Simulation summary

crystal	system	theory	remark	quadrupole coupling constant CQ(²⁷Al) [MHz]	EFG asymmetry parameter η	spin density integrated over the atom's Voronoi cell [electrons]	s-orbital spin population in the atom's PAW sphere [electrons]	PAW-sphere p spin population of the atom [electrons]	atomic d spin population ρd (PAW sphere) [electrons]
corundum (alumina)	magnesium–zinc defect pair (Mg_Al–Zn_Al), charge -1, spin 1/2, about C1 symmetry, nucleus: Al with 6 O at 1.86 to 1.97 Å, 1.86 Å from the atom with the most spin	HSE06	HSE06, which gave the structure, may spread the hole too far	-1.68	0.46	-0.004	-0.002	-0.003	-0.001